Calculated properties

Q: What does r²SCAN+rVV10//rev-vdW-DF2 give for O$_2$(ad) → 2 O(ad) on the hfac-precovered Ir(211) surface, 1.6 hfac per nm² (1.82 nm² cell, hfac: hexafluoroacetylacetonate) (remark: not checked against measurements)?
A: The reaction energy at infinite separation of the adsorbed species is -2.10 eV.

Q: What does r²SCAN on HSE06 geometries give for interstitial O next to interstitial O in HfO2 (Pca21) (charge +1, spin 1/2, about C1 symmetry, nucleus: O with 1 O at 1.32 Å and 3 Hf at 2.15 to 2.80 Å, part of the defect, 1.32 Å from the atom with the most spin) (remark: this charge is never the stable one; the electron may be partly the host's own)?
A: The oxygen-17 quadrupole coupling constant (QCC) is -15.2 MHz and the Voronoi spin population of the atom is 0.269 electrons.

Task: estimate the LAK on r²SCAN geometries result for a Zn atom (neighbours O at 1.93, 2.04 and 2.04 Å; H at 1.69 Å; nearest metal Zn at 2.70 Å; 1.69 Å from the defect) at an O vacancy holding one H (charge 0; as H on metal; the missing O was bonded to 1 Ga and 3 Zn; nearest metals Zn at 1.7 Å, Zn at 1.9 Å, Ga at 2.1 Å, Zn at 2.2 Å and In at 3.4 Å) in non-crystalline InGaZnO$_4$ (remark: a learned potential made the glass; it may ionize in a larger cell; this form is never the stable one in HSE06).
Answer: s-orbital spin population in the atom's PAW sphere -0.005 electrons, spin-up minus spin-down p occupancy of the atom's PAW sphere 0.014 electrons and net spin of d character in the atom's projector augmented-wave sphere 0.028 electrons

Task: estimate the DFT-r2SCAN result for P substitution for Si at the Si-terminated NiSi$_2$(111) ∥ O-terminated α-quartz SiO$_2$(0001) CSL interface (substitutional at the Si site under greatest compression, 0.88 nm² per solute, 7:4 supercell matching, rotation 19.1°, in-plane strain in SiO$_2$ of 2.4% and 2.4%) (remark: not checked against measurements; an idealized interface, with no sites tried inside the SiO2; the partner has distorted).
Answer: E$_{seg}$ vs. substitutional solute in bulk NiSi$_2$ (E$_{seg}$ < 0: segregation favored) 1.19 eV

Task: estimate the DFT-r2SCAN result for a Ga atom (bonded to 4 O; 3.26 Å from the defect) at an O vacancy (charge +2; the missing O was bonded to 3 Ga; nearest metals Ga at 2.2 Å, Ga at 2.3 Å, Ga at 2.4 Å, Ga at 2.9 Å and Ga at 3.3 Å) in amorphous Ga-Zn oxide (Ga:Zn = 5:1) (remark: such values missed their lab check; a learned potential made the glass).
Answer: ⁷¹Ga quadrupole coupling constant (C_Q) -20.9 MHz and EFG asymmetry parameter η 0.78

Q: What does DFT-r2SCAN give for self-trapped holes (a peroxide at charge +2) in amorphous In-Ga-Zn oxide (In:Ga:Zn = 4:1:1) (on atoms within a few Å of an O site at the top of the valence band, originally bonded to Ga at 1.83 Å, Zn at 1.94 Å, Zn at 2.10 Å, In at 2.17 Å) (remark: a learned potential made the glass; not checked against measurements, and a related check on crystals missed; a single hole may be bound too weakly; one site in one model)?
A: The (+2/+1) defect level below the bottom of the conduction band is 0.99 eV and the (+2/+1) defect level above the top of the valence band is 0.16 eV.

Task: estimate the RPBE on rescaled r²SCAN geometries result for iodine trapped by the titanium vacancy in orthorhombic TiSi$_2$ (Cmcm) (I coordinated by 10 Si and 3 Ti, one Si displaced from its own site onto the Ti sublattice, vacancy formation energy included, I supplied by HI with H$_2$ released, removed Ti referenced to elemental Ti) (remark: not checked against measurements).
Answer: E$_{sol}$ (no ZPE) 7.97 eV and solution energy including r2SCAN zero-point energy 8.00 eV

Task: estimate the PW6B95-D3(BJ) on a saddle from the learned potential OrbMol-v2 result for the gas-phase reaction Ir(hfac)(CO)$_2$ + HCOOH → Ir(HCOO)(CO)$_2$ + Hhfac (Hhfac: hexafluoroacetylacetone (enol), hfac: hexafluoroacetylacetonate) (remark: not checked against measurements; DFT didn't confirm this saddle).
Answer: relative electronic energy ΔE of the singlet TS (separated reactants as zero) 18.4 kJ/mol

Q: What does DFT-HSE06 give for F on O's site next to Mg on Ti's site in tetragonal SrTiO3 (I4/mcm) (charge 0, spin 1/2, on the O site with 4 Sr and 2 Ti at a mean 2.49 Å, about C1 symmetry, nucleus: F with 1 Mg at 2.02 Å, 1 Ti at 2.13 Å and 2 Sr at 2.63 Å, part of the defect, 2.84 Å from the atom with the most spin) (remark: this charge is never the stable one; some of the distortion may be the host's own; in a test radical the isotropic part was over 25% off the all-electron value)?
A: The ¹⁹F isotropic hfc constant is -6.93 MHz and the anisotropic ¹⁹F hyperfine constant b (A∥ = a + 2b) is 1.68 MHz.

Task: estimate the DFT-r2SCAN result for a Ga atom (bonded to 4 O; 2.91 Å from the defect) at interstitial H (charge -1; as a hydroxyl; nearest metals Ga at 2.4 Å, In at 2.6 Å, Ga at 2.6 Å, Ga at 2.9 Å and In at 3.2 Å) in amorphous In-Ga-O with In:Ga = 1:5 (remark: not checked against measurements; a learned potential made the glass; metals trap two of the electrons, and in HSE06 such forms are almost never as stable as charge +1; includes a lasting rearrangement of the glass; without the cell's charged background, about 0.2 eV higher per unit of positive charge; with the core hole its sign may differ).
Answer: initial-state gallium 1s core-electron binding energy minus its mean value in the film without defects 0.04 eV and initial-state Ga 1s core-level shift (CLS) from the same atom's binding energy in the pristine structure 0.54 eV

Task: estimate the r²SCAN+rVV10 result for Al(NMe2)3 adsorbed on Si(111), with one H on each top Si atom (not dissociated, surface concentration 0.87E14 cm-2).
Answer: surface preparation energy (distortion to the adsorption geometry) 0.02 eV, energy cost of distorting the adsorbate from its free geometry to its adsorbed geometry 0.01 eV, interaction energy between the deformed adsorbate and the deformed surface -0.62 eV and non-local dispersion part of the adsorption energy -0.48 eV

Q: What does DFT-PBEsol give for Mn replacing Al at the coincidence heterointerface of Al$_3$Sc(111) and the N-terminated (0001) face of WC-prototype TaN (0.87 nm² of interface per solute atom, surface cell ratio 1:4, relative rotation 0°, residual TaN strain -1.6% / -1.6%) (remark: the same calculation in r2SCAN missed its lab check; an idealized interface, with no sites tried inside the TaN; the conductor would break within itself first; the fracture surfaces are metastable)?
A: The Rice-Wang strengthening energy per solute atom (positive = strengthening, negative = embrittling), solute remaining on the TaN surface is -0.49 eV.